Q: What does HSE06 give for P replacing Se (PSe) (site 3 of 3) in ordered Mg0.375Zn0.625S0.625Se0.375 (Pm) (1 of 6 replaced) (remark: doubtful: a missing or small moment may come from starting with too little spin, or none)?
A: The calculated widest gap near the Fermi level is 2.472 eV, the net spin moment of the cell is 0.000 μB and the largest spin moment on one atom is 0.000 μB.

Q: What does r2SCAN give for a neutral In monovacancy (VIn) (site 1 of 3) in ordered Sc0.125In0.75Ga0.125N (C2/m) (32-atom cell, μi = μi(pure element))?
A: The defect formation energy is 5.05 eV.

Task: estimate the r2SCAN+D3(BJ) result for In4Sb2Te9 (C2/m).
Answer: volume 32.0 Å³ per atom

Q: What does WC give for Ti substituting for V (8-fold site) in V5BGe3 (P63/mcm) (1 in 20)?
A: The density of states within about 0.4 eV of the Fermi level is 0.713 states/eV per atom.

Q: What does HSE06 give for Sc3CuZn2CdSi2 (Amm2) (remark: doubtful: it includes the strain energy of another functional's geometry)?
A: The energy of formation is -0.57 eV per atom.

Task: estimate the PBEsol result for a neutral Co-on-Fe antisite (CoFe) (site 1 of 2) in Co4Fe3 (I4/mmm) (35-site supercell, μ_Fe at the Fe-rich limit).
Answer: defect formation energy 0.35 eV

Task: estimate the PBEsol result for Zr4Sc (C2/m).
Answer: density of states within about 0.4 eV of the Fermi level 1.395 states/eV per atom

Q: What does r2SCAN give for a neutral Pt vacancy in PtAu (P63/mmc) (48-atom cell, Pt-rich)?
A: The defect formation energy is 1.13 eV.

Q: What does PBEsol give for Sc2Ru3In (Cmmm)?
A: The bulk modulus is 167 GPa.

Task: estimate the r2SCAN+rVV10 result for Ru6Ta3Mo3Ni4 (Fmm2) (remark: doubtful: it includes the strain energy of another functional's geometry).
Answer: energy of mixing from Ru3Mo3Ni2 and Ru3Ta3Ni2 in the P4mm structure -28.07 meV/atom

Task: estimate the mBEEF result for Fe3ZrGe2 (P6_3/mmc).
Answer: density of states within about 0.4 eV of the Fermi level 0.671 states/eV per atom, spin polarisation near the Fermi level -16.16 % and largest spin moment on one atom 2.763 μB

Task: estimate the PBEsol result for the (110) surface of ZrCu2Ga (Fm-3m) (8.7 Å film).
Answer: calculated band gap 0.00 eV